{"formula": "Ge₂Si", "sg": "C2/m", "xc": "HSE06@PBE", "theoretical Eg^dir [eV]": 1.658}
{"formula": "Al₃BN₄", "sg": "Cm", "xc": "PET-MAD-S 1.6+D3(BJ) (machine-learned potential)", "volume [Å³/atom]": 9.2}
{"formula": "TiSiN₂O", "sg": "Cc", "xc": "GW (G₀W₀@PBE)", "theoretical bandgap energy [eV]": 4.35}
{"formula": "HfZr₄C₂N₃", "sg": "Cm", "case": "point defect Hᵢ[0], 30-atom cell", "xc": "r2SCAN meta-GGA", "near-Fermi-level density of states (DOS, window half-width ≈ 0.4 eV) [states/eV per atom]": 0.245}
{"formula": "B1 chromium nitride", "case": "(110) facet, 4.3 Å film", "xc": "RPBE", "remark": "not the ground state", "near-Fermi-level density of states (DOS, window half-width ≈ 0.2 eV) [states/eV per atom]": 0.686, "spin polarization near the Fermi level [%]": 53.93, "highest spin magnetic moment among all atomic sites [Bohr magnetons]": 2.518}
{"formula": "bcc indium", "case": "(111) facet, 15.1 Å film", "experiment": "In (phase not stated): mean surface energy 0.674 J/m² (high temperature, printed temperature unit doubtful)", "xc": "DFT (PBEsol)", "remark": "doubtful", "γ_surf [J/m²]": 0.40}
{"formula": "NiPd₃AgCuIn₂", "sg": "Pm", "xc": "r2SCAN meta-GGA", "volume [Å³/atom]": 15.4}
{"formula": "ordered Ge₁.₅Si₁.₅N₄", "sg": "R3", "case": "point defect V_Si[0], 28-atom cell", "xc": "mBJ", "total magnetization of the cell [Bohr magnetons]": 4, "highest spin magnetic moment among all atomic sites [Bohr magnetons]": 0.587}
{"formula": "ordered Hf₀.₇₅Zr₀.₂₅N", "sg": "Imm2", "case": "(100) facet, 4.7 Å film", "xc": "r2SCAN meta-GGA", "remark": "doubtful: it includes the strain energy of another functional's geometry", "γ_surf [J/m²]": 2.78}
{"formula": "Y₂Sc₃N₅", "sg": "C2/m", "case": "point defect V_N[0] (next to 3 Sc and 3 Y), 30-atom cell, from the pure elements", "xc": "DFT (PBE)", "remark": "doubtful: it includes the strain energy of another functional's geometry", "ΔEf [eV]": 3.66}
{"formula": "cubic magnesium stannide", "case": "(111) facet, 7.9 Å film", "xc": "DFT (PBE)", "ionization potential [eV]": 3.54}
{"formula": "PbTe (lead telluride)", "sg": "P6₃/mmc", "case": "(010) facet, 11.6 Å film", "experiment": "bulk PbTe (Fm-3m): band gap 0.31 eV (direct)", "xc": "HSE06 hybrid DFT", "theoretical bandgap energy [eV]": 0.79}
{"formula": "MgCuO₃", "sg": "R-3", "case": "(0001) facet, 4.6 Å film", "xc": "PET-OMat-S (machine-learned potential)", "γ_surf [J/m²]": 1.03}
{"formula": "Al₄Sb₂AsBi", "sg": "I-42m", "xc": "DFT (PBE)", "heat of formation [eV/atom]": -0.16}
{"formula": "YIn₃", "case": "(111)-oriented slab, about 11 Å thick, with Tl for the outermost In", "xc": "DFT (PBE)", "workfunction [eV]": 3.81}
{"formula": "Ga₆Te₃Se₂S", "case": "2D sheet", "xc": "DFT-LDA", "remark": "doubtful: it includes the strain energy of another functional's geometry", "E_mix (reference: Ga₂TeSe and Ga₂TeS sheets of the same type) [meV atom⁻¹]": -2.172}
{"formula": "ZrPtSe₂Te₂", "sg": "Pm", "case": "2D sheet, 1 layer", "xc": "DFT (PBE)", "remark": "doubtful", "ionization potential [eV]": 4.75}
{"formula": "sodium sulfate-V", "case": "(010) facet, 7.3 Å film", "xc": "DFT (PBEsol)", "electron affinity [eV]": 2.03}
{"formula": "Ge6TeS5", "case": "sheet", "xc": "PW91", "heat of formation [eV/atom]": -0.20}
{"formula": "ordered Cd₀.₇₅Hg₀.₂₅S", "sg": "Cm", "xc": "DFT (PBEsol)", "CBM effective mass [mₑ]": 0.08}
{"formula": "ordered Ta₀.₅Nb₀.₅", "sg": "P2₁/m", "case": "(100) facet, 8.4 Å film", "xc": "PET-OMAD-S (machine-learned potential)", "γ_surf [J/m²]": 2.55}
{"formula": "TiGeSi", "sg": "C2/c", "case": "(001) facet, 4.4 Å film", "xc": "RPBE", "remark": "doubtful: it includes the strain energy of another functional's geometry", "γ_surf [J/m²]": 1.35}
{"formula": "Sc₄AlInN₆", "sg": "Cmmm", "xc": "DFT (PBE)", "bulk modulus [GPa]": 193}
{"formula": "CaPbZrTiO₆", "sg": "Pm", "xc": "LDA+U", "remark": "doubtful", "CBM effective mass [mₑ]": 0.90}
{"formula": "Al2CS", "sg": "R-3m", "case": "(11-20) surface, 9.6 Å film", "xc": "DFT (PBE)", "ionization potential [eV]": 4.75}
{"formula": "GaAlNAs", "sg": "P3m1", "xc": "DFT (PBE)", "remark": "doubtful: it includes the strain energy of another functional's geometry", "heat of formation [eV/atom]": -0.28}
{"formula": "GaVC₂", "sg": "P6₃mc", "case": "(10-10) facet, 5.7 Å film", "xc": "optB88-vdW", "theoretical Eg^dir [eV]": 0.802}
{"formula": "ScAuGe", "sg": "F-43m", "case": "(110) facet, 8.9 Å film", "xc": "DFT (PBE)", "workfunction [eV]": 4.04}
{"formula": "ordered GaSe₀.₅S₀.₅", "case": "point defect V_Se[0] in a sheet, 36-atom cell, from the pure elements", "xc": "r2SCAN meta-GGA", "ΔEf [eV]": 2.76}
{"formula": "GaAlO₃", "sg": "R3c", "case": "(11-20) facet, 7.3 Å film", "xc": "PBE+D3", "ionization potential [eV]": 6.99}
{"formula": "TiRuIrAl", "sg": "P4mm", "case": "point defect Ru_Ir[0], 32-atom cell", "xc": "DFT (PBEsol)", "theoretical gap between the highest occupied and lowest unoccupied levels [eV]": 0.000}
{"formula": "Hf₃Nb₂C₅", "sg": "R-3m", "case": "point defect Sc_Hf (site 1 of 2), 16.7% Sc", "xc": "r2SCAN meta-GGA", "remark": "doubtful", "unit cell dimension c [Å]": 39.68}